Ba₂GeS₅Y [Cmc2₁, #36] was studied in r2SCAN with spin–orbit coupling (remark: The undoped crystal's own electrons and holes change the coefficient by 10 μV/K or more up to 10²¹ per cm³ at 300 K, up to 10²¹ at 600 K and up to 10²¹ at 900 K, and the second set's often at heavier doping and lower temperature too. Those values, of which some even have their sign reversed, hang on the overlap, and on giving electrons and holes the same relaxation time. r2SCAN can close a real gap. HSE06 gives these bands no gap), where its undoped electrical conductivity over relaxation time along the c axis at 300 K equals 0.50 ×10¹⁸ per Ω m s, its undoped electrical conductivity over relaxation time along the c axis at 600 K equals 0.50 ×10¹⁸ per Ω m s and its undoped electrical conductivity over relaxation time along the c axis at 900 K equals 0.51 ×10¹⁸ per Ω m s.